Calculated properties

the gas-phase insertion IrH(CO)4 + SiH2 → Ir(SiH3)(CO)4 | ωB97X-D3(BJ) | R_Ir–H (reacting bond in reactant 1) 1.62 Å | Mayer bond order of the reacting Ir-H bond in the first reactant 0.76 | Hirshfeld partial charge on the Ir atom of the first reactant -0.02 e